Relaxed structures from a DFT study of the aqueous cleavage of the Si-N bond of Si(OH)3-N(SiH3)2 (a cluster model of silicon nitride) by water (helped by acetic acid); 3 further explicit waters

They can include metastable forms and fragments. Learned potentials proposed many of the starting structures.

The reactants' complex (2 C, 21 H, 1 N, 9 O and 3 Si atoms, singlet), relaxed in B3LYP-D4 in a continuum of water:
36
pbc="F F F"
O 0.291 -0.565 2.583
Si 0.307 -0.118 1.014
O 1.698 -0.596 0.275
O -0.997 -0.825 0.302
N 0.26 1.587 0.844
Si -1.173 2.509 1.235
Si 1.686 2.463 0.33
O 1.27 -0.681 -2.423
C -2.296 2.535 -2.961
C -1.491 1.347 -2.523
O -1.969 0.407 -1.884
O -0.23 1.389 -2.897
O 2.746 -2.852 1.232
O -1.456 -3.497 0.832
O 0.47 -3.285 2.725
H 0.328 -1.534 2.777
H 2.151 -1.421 0.615
H 0.29 0.548 -2.654
H -0.882 3.507 2.294
H -2.217 1.577 1.719
H -1.676 3.238 0.045
H 2.825 2.246 1.254
H 2.108 2.102 -1.042
H 1.318 3.902 0.352
H 0.813 -1.517 -2.604
H 1.497 -0.714 -1.462
H -2.421 2.491 -4.055
H -3.28 2.533 -2.478
H -1.754 3.462 -2.727
H -1.294 -0.462 -0.569
H 3.519 -2.707 1.799
H 2.023 -3.128 1.845
H -1.197 -4.025 0.062
H -1.352 -2.559 0.547
H -0.253 -3.518 2.086
H 0.337 -3.837 3.511

The products' complex (2 C, 21 H, 1 N, 9 O and 3 Si atoms, singlet), relaxed in B3LYP-D4 in a continuum of water:
36
pbc="F F F"
O -0.361 -0.789 1.096
Si -1.592 0.077 0.426
O -1.408 1.673 0.68
O -3 -0.362 1.106
N 1.338 2.36 0.87
Si 1.582 2.557 2.59
Si 1.603 3.583 -0.351
O -2.752 -2.47 -1.915
C 3.106 -0.082 -2.517
C 1.824 -0.235 -1.758
O 1.783 -0.436 -0.542
O 0.741 -0.095 -2.497
O -1.571 -0.196 -1.202
O -0.922 -3.438 1.734
O -3.391 -3.024 0.7
H 0.467 -0.762 0.555
H -0.475 2.001 0.755
H -3.277 -1.308 1.008
H 1.051 3.89 2.96
H 0.844 1.49 3.305
H 3.014 2.484 2.979
H 0.922 4.821 0.097
H 1.021 3.1 -1.625
H 3.042 3.883 -0.57
H -3.038 -2.817 -1.036
H -2.127 -3.127 -2.258
H 3.281 0.997 -2.667
H 3.032 -0.55 -3.508
H 3.942 -0.501 -1.945
H 1.615 1.426 0.542
H -0.111 -0.144 -1.96
H -1.99 -1.05 -1.524
H -0.863 -3.561 2.693
H -0.649 -2.505 1.576
H -4.118 -3.561 1.05
H -2.562 -3.333 1.151

An intermediate (2 C, 21 H, 1 N, 9 O and 3 Si atoms, singlet), relaxed in B3LYP-D4 in a continuum of water:
36
pbc="F F F"
O 1.224 1.593 0.174
Si 1.27 0.184 -0.668
O 2.047 0.122 -2.137
O 0.793 -1.22 0.056
N 3.073 -0.15 0.161
Si 3.194 0.578 1.814
Si 3.559 -1.888 0.095
O -3.655 -0.921 0.552
C -3.296 2.846 1.409
C -2.094 2.35 0.639
O -2.257 1.294 -0.07
O -0.997 2.958 0.713
O -0.347 0.513 -1.481
O -1.368 -1.452 -2.888
O -1.624 -2.446 -0.377
H 0.375 2.104 0.297
H -2.399 -1.964 0.018
H -0.098 -1.609 -0.114
H 4.332 -0.118 2.469
H 3.513 2.012 1.709
H 1.966 0.285 2.571
H 3.046 -2.547 1.311
H 3.07 -2.517 -1.144
H 5.041 -1.906 0.112
H -3.227 -0.042 0.384
H -3.779 -0.964 1.512
H -3.073 3.772 1.954
H -4.136 3.012 0.716
H -3.611 2.067 2.122
H 1.506 0.336 -2.911
H -0.713 -0.206 -2.088
H -1.142 0.854 -0.879
H -0.718 -1.929 -3.426
H -1.502 -2.006 -2.08
H -1.697 -3.367 -0.086
H 3.724 0.373 -0.441

An intermediate (2 C, 21 H, 1 N, 9 O and 3 Si atoms, singlet), relaxed in B3LYP-D4 in a continuum of water:
36
pbc="F F F"
O 1.241 1.432 -0.098
Si 1.179 0.077 -1.037
O 2.065 0.038 -2.451
O 0.723 -1.364 -0.346
N 3.055 -0.363 -0.144
Si 3.185 0.309 1.516
Si 3.452 -2.106 -0.281
O -3.156 -0.989 0.528
C -3.362 3.066 0.874
C -2.142 2.497 0.215
O -2.394 1.483 -0.595
O -1.003 2.923 0.4
O -0.355 0.477 -1.772
O -1.6 -2.438 -1.229
O -0.78 -1.022 2.102
H 0.421 1.97 -0.001
H -1.653 -1.031 1.66
H -0.114 -1.774 -0.688
H 4.297 -0.423 2.182
H 3.538 1.738 1.46
H 1.947 0.034 2.265
H 2.899 -2.797 0.901
H 2.956 -2.671 -1.548
H 4.932 -2.219 -0.251
H -3.137 -0.083 0.16
H -4.08 -1.166 0.759
H -3.091 3.883 1.552
H -4.056 3.432 0.1
H -3.88 2.268 1.428
H 1.556 0.279 -3.238
H -0.743 -0.212 -2.333
H -1.542 1.111 -1.041
H -2.248 -2.009 -0.622
H -1.671 -3.388 -1.047
H -0.148 -1.125 1.363
H 3.711 0.161 -0.738
